ordered Cd2SnSe0.5S3.5 (Pm, No. 6) by MS2 (remark: doubtful: it includes the strain energy of another functional's geometry) => formation energy -0.52 eV/atom
diyttrium trisulfide (Pnma, No. 62) by r²SCAN+D3(BJ)-ATM => formation energy -2.51 eV/atom; vs measured: Y2S3 (P21/m): formation enthalpy -1180 kJ/mol (298 K)
Pt6Cu5Sb (Immm) by PBEsol => formation energy -0.20 eV/atom
ordered PtGe0.5Si0.5 (Pmma, No. 51) by SevenNet-l3i5 (machine-learned potential) => formation energy -0.46 eV/atom